Computed values

tetragonal Sc2FeIn(1 1 0) surface [P4/mmm], 6.7 Å thin film by DFT (PBEsol) → electron work function 3.96 eV
Mn4FePtNi4, (110) film, about 9 Å thick (on the ordered crystal's own axes), with Co for the outermost Mn by DFT (r2SCAN) → electron work function 4.31 eV
hexagonal ZrTiSn(10-10) surface [P-62m], 6.4 Å thin film by DFT (PBEsol) → electron work function 3.90 eV
tetragonal Ba2La4As3N2(1 0 1) surface [I4/mmm], 4.8 Å thin film by DFT (PBEsol) → electron work function 2.09 eV
monoclinic Ti3CuAl2(0 0 1) surface [P2/m], 20.5 Å thin film by rev-vdW-DF2 → electron work function 4.30 eV
WRh2Co [Ama2], (100) surface, 8.5 Å film by BEEF-vdW → electron work function 5.36 eV
HfTaNb [P3m1], (11-20) surface, 4.7 Å film by DFT (r2SCAN) → electron work function 4.39 eV
tetragonal Au2Zn2In(1 0 0) surface [P4/mbm], 3.9 Å thin film by r2SCAN+SOC (remark: doubtful) → electron work function 4.35 eV
tetragonal TiVSn(0 0 1) surface [I4/mmm], 21.4 Å thin film by DFT (PBEsol) → electron work function 4.14 eV
Ni3Al [P63/mmc], (0001) surface, 8.1 Å film by DFT (PBEsol) → electron work function 5.00 eV
tetragonal CrCo4(1 1 0) surface [I4/m], 7.7 Å thin film by DFT (r2SCAN) (remark: doubtful) → electron work function 4.48 eV
Sr2Ni3, (110)-oriented film, approx. thickness 9 Å, La instead of the outermost Sr by DFT (PBEsol) → electron work function 3.08 eV
ZrTeHI [R3m], sheet, 4 layers by HSE06+D3(BJ) (remark: doubtful) → electron work function 2.53 eV
ZrAuCu, (100) film, about 8 Å thick, with Ag for the outermost Au by WC → electron work function 3.53 eV
tetragonal Hf2TaAu(1 1 0) surface [P4/mmm], 9.5 Å thin film by SG4 → electron work function 4.10 eV
MgPt2Ni [I4/mmm], (100) surface, 7.8 Å film by r2SCAN+rVV10 → electron work function 4.61 eV